Simulation summary

Calculations on SiH2Cl adsorbed on Si-terminated NiSi2(111) precovered with 15.6 Ni per nm² (1.15 nm² cell) with r2SCAN+rVV10//rev-vdW-DF2 (remark: the same calculation in rev-vdW-DF2 missed its lab check on clean surfaces) yield a formation energy E_f with respect to gaseous SiH4, HCl and H2 of -3.09 eV and a change in adsorption energy relative to the clean surface (positive = weaker binding) of -1.45 eV.

Calculations on Ag on Zn's site next to Al on Zn's site in wurtzite ZnO [P63mc] (charge +1, spin 1/2, about C1 symmetry, nucleus: O with 3 Zn at 1.95 to 1.97 Å and 1 Ag at 2.10 Å, 2.1 Å from the atom with the most spin) with PBEsol on HSE06 geometries yield a ¹⁷O A_iso of -10.8 MHz, an anisotropic ¹⁷O hyperfine coupling constant b (A∥ = a + 2b) of -20.5 MHz, an electric quadrupole interaction constant eQV_zz/h of O-17 of -1.81 MHz and a site spin magnetisation (Voronoi-cell integration) of 0.128 electrons.

With harmonic transition-state theory on r2SCAN+rVV10//rev-vdW-DF2, we obtain for Ta(CH3)2(NH2)Cl2* → Ta(CH3)2(NH)Cl2* + H* on the N-terminated ε-TaN(10-11) surface (remark: the same calculation in rev-vdW-DF2 missed its lab check on barriers; the barrier may be far too high, as the path may not begin at the reactant's lowest pose) a log10(k_rev/s⁻¹) at 300 °C, per site at unit coverages of -6.6.

Calculations on Nb substituting for Rh at the Σ3 (111)[1-10] symmetric tilt grain boundary in CsCl-type RhAl (one solute atom per 0.61 nm²) with GGA-PBEsol (remark: not checked against measurements) yield an energy change on moving the solute from a substitutional site in bulk RhAl to the most stable segregation site of -1.62 eV.

Calculations on an O atom (bonded to 1 In and 2 Ga; 2.83 Å from the defect) at an O vacancy holding one H (charge +1; as H on metal; the missing O was bonded to 3 In and 1 Ga; nearest metals In at 2.2 Å, In at 2.2 Å, In at 2.2 Å, Ga at 2.3 Å and Ga at 4.0 Å) in amorphous In-Ga-O with In:Ga = 2:1 with LAK on r2SCAN geometries (remark: such values missed their lab check; a learned potential made the glass) yield a nuclear quadrupole coupling constant C_Q of ¹⁷O of 4.46 MHz.

With r²SCAN, we obtain for an In atom (with a share of the trapped electrons; neighbours O at 2.10, 2.13, 2.21 and 2.22 Å; nearest metal Zn at 3.00 Å; 1.62 Å from the defect) at an O vacancy (charge 0; the missing O was bonded to 2 In and 2 Zn; nearest metals In at 1.6 Å, In at 1.8 Å, Zn at 2.3 Å, Zn at 2.5 Å and Zn at 3.2 Å) in amorphous In-Ga-Zn oxide (In:Ga:Zn = 3:1:1) (remark: not checked against measurements; a learned potential made the glass; includes a lasting rearrangement of the glass; with the core hole its sign may differ) an In 1s binding energy shift in the initial-state approximation, relative to the In mean in the pristine film of 0.19 eV and a change in the atom's initial-state In 1s binding energy on introducing the defect of 0.69 eV.

With r²SCAN, we obtain for a single H atom inserted into amorphous W64B20N16 (in one cell, at the highest saddle of the easiest endless path, with nearby atoms W 1.86, B 1.93, W 1.94, W 2.22, W 2.35 Å away) (remark: a learned potential made the glass) an imaginary vibrational frequency of H in the fixed host, lowest of three modes of 719 cm⁻¹, a second-highest of the three vibrational frequencies of H in the frozen host of 858 cm⁻¹ and a wavenumber of the highest of three localised hydrogen modes in a rigid host of 1328 cm⁻¹.

With harmonic transition-state theory on rev-vdW-DF2, we obtain for the reaction Ir(acac)(CO)2* → Ir(acac)(CO)* + CO* on Ir(100) (acac: acetylacetonate) (remark: this method missed its lab check on barriers; the barrier may be too low, as DFT didn't follow the whole path; it probably has a faster way to split) a log10 k_fwd (s⁻¹) at 200 °C of 12.7, a log10 k_fwd (s⁻¹) at 300 °C of 12.9, a log10 k_fwd (s⁻¹) at 400 °C of 13.1, a log10(k_rev/s⁻¹) at 300 °C, per site at unit coverages of 6.4 and a common logarithm of the reaction probability per molecule striking the surface from the gas at 300 °C of 0.0.